Simulation summary

- tetragonal MoNiRu2 (P4/mmm): HSE06 DOS within ~0.2 eV of EF 0.400 states/eV per atom, average electron speed at the Fermi level 6.949 10⁵ m/s, modulus of rigidity (Hill average) 165.4 GPa, Young's modulus E in the Hill approximation 421.7 GPa, second-order elastic constant C11 494.4 GPa, second-order elastic constant C12 181.0 GPa
- Zr2MgAl (Pmmm): SCAN calculated VBM–CBM gap 0.00 eV